Task: estimate the PBE+D3(BJ) result for HfSnSe₄ (P-3m1, No. 164) (remark: doubtful: the gap is so narrow that the bands may be inverted).
Answer: CBM effective mass 0.36 m_e

Q: What does mBJ give for Cs2LiScCl6 (R-3m) (remark: doubtful)?
A: The CBM effective mass is 5.19 m_e.

Q: What does DFT-PBEsol give for Cu₂PbGeS₄ (I-4, No. 82) (+1.2% biaxial strain in the (001) plane) (remark: doubtful)?
A: The CBM effective mass is 0.43 m_e.

Q: What does DFT-PBEsol give for ScBi₂AlO₆ (R3, No. 146) (+1% biaxial strain in the (0001) plane)?
A: The CBM effective mass is 0.57 m_e.

Task: estimate the DFT-r2SCAN result for Sc2TaNbO8 (I-4) (-3% biaxial strain in the (001) plane).
Answer: CBM effective mass 3.11 m_e

Task: estimate the DFT (LDA) result for Al₂AsSb (P3m1, No. 156) (remark: doubtful: the gap is so narrow that the bands may be inverted).
Answer: CBM effective mass 0.09 m_e

Q: What does DFT-PBEsol give for SnSi₄C₅ (P3m1, No. 156)?
A: The CBM effective mass is 0.33 m_e.

Task: estimate the DFT-PBE result for Zn3Mg3N4 (P2/m).
Answer: CBM effective mass 0.18 m_e